Simulation summary

[LDA] Al0.67Sc0.33N (wurtzite), Y content 8.33% of cation sites, (0001)-oriented film at -1% epitaxial strain, biaxial, one Al28Sc16Y4N48 special quasirandom structure, uniform switching through the hexagonal layered (h-BN-type) phase (remark: not checked against measurements): ferroelectric switching barrier = 237.1 meV per formula unit, ΔE between final and initial polarization states, E_final − E_initial, with dopants kept on their original sites = 5.2 meV per formula unit
[transition-state theory on ωB97M-V//PBE0-D3(BJ)] gas-phase reaction Al(NMe2)3 + NH3 → Al(NH2)(NMe2)2 + HNMe2 (remark: not checked against measurements; the saddle lies below the separated products; the reactants first form a complex; the barrier from the reactants' complex may be much higher): log10(k_obs/s⁻¹) under pseudo-first-order conditions, 100 Pa co-reactant, 200 °C = 5.2, log10(k_obs/s⁻¹) under pseudo-first-order conditions, 100 Pa co-reactant, 300 °C = 4.8, log10(k_obs/s⁻¹) under pseudo-first-order conditions, 100 Pa co-reactant, 400 °C = 4.5
[r2SCAN] N_O in low-density a-InGaZnO4 (5.24 g/cm³), charge -1, as a nitride ion, with N bonded to Zn at 1.90 Å, Zn at 1.93 Å, In at 2.04 Å, In at 2.11 Å (remark: a learned potential made the glass): maximum harmonic wavenumber ν̃_max of the defect atoms, host held fixed = 705 1/cm, net Bader charge of that nitrogen atom = -1.53 e
[RPBE//r2SCAN+rVV10] stepped H-terminated 4H-SiC(0001) surface with bilayer-high steps, reaction Al(CH3)3(g) + H* → Al(CH3)2* + CH4(g) (exchange with a surface group; the two bonds swap partners) at a surface C atom at a step's edge, 2.62 nm² simulation cell (remark: not checked against measurements): activation energy from the adsorbed state = 2.00 eV, ETS relative to separated reactants = 2.15 eV, Eb,rev referenced to the adsorbed products = 2.08 eV, overall activation energy, largest rise from any state to a later one, with desorption included = 2.15 eV
[r2SCAN] an extra Li atom in amorphous TiO2, charge +1, mean over cells' lowest sites (remark: this method missed its lab check; a learned potential made the glass): shortest interatomic distance from Li = 2.00 Å
[B3LYP-D4/C-PCM] seventh intermediate in the aqueous cleavage of the Si-N bond of Si(NH2)3-NHSi(CH3)3 (a cluster model of SiCN) by H3PO4, 3 further explicit waters, etchant at 1 mol/L, associative path; at this point: adduct: Si(central)–N(leaving) bond length = 1.955 Å
[harmonic transition-state theory on RPBE//rev-vdW-DF2] the reaction Al(CH3CH(CH2)CH3)3F* → Al(CH3CH(CH2)CH3)2F* + CH3CH(CH2)CH3* on Al/Ir-terminated IrAl(110) (remark: a bond is so stretched that an adsorbate may be little more than its pieces; the barrier may be far too high, as the path may not begin at the reactant's lowest pose; the path may not begin at the reactant's pose): 200 °C forward rate constant, log10(k/s⁻¹) = 5.8, 300 °C forward rate constant, log10(k/s⁻¹) = 7.2, 400 °C forward rate constant, log10(k/s⁻¹) = 8.1, log10 of the reverse rate coefficient in s⁻¹ per surface site at 300 °C, for unit coverages of the reacting species = -2.7
[ωB97M-V//PBE0-D3(BJ)] gas-phase reaction Be(OEt)2 → BeH(OEt) + MeCHO (remark: not checked against measurements; the saddle lies below the separated products): single-step barrier height in enthalpy at 298 K = 181.7 kJ/mol, GTS − G_reactants at 298 K and 1 bar, single step = 184 kJ/mol, GTS − G_reactants at 500 K and 1 bar, single step = 184 kJ/mol, GTS − G_reactants at 700 K and 1 bar, single step = 183 kJ/mol